Computed values

[r²SCAN molecular dynamics] amorphous Si3N4 bearing fluorine and NH in a rearranged geometry, one impact of a neutral 25 eV H atom, θi = 0°, b = 1.77 Å from H at +0.7 Å and 1.30 Å from N at 0 Å relative to the top, T_slab = 0 K, at max force on the projectile (remark: the total energy wasn't well conserved; one trajectory, not a mean; a learned potential made the glass): projectile kinetic energy = 9.16 eV